Calculated properties

Ni2AsPO8 [Imm2] | r2SCAN (remark: doubtful: the cell and its end members may not have kept one structure) | ΔE_mix vs. I41md NiAsO₄ and I41md NiPO₄: 5.470 meV/atom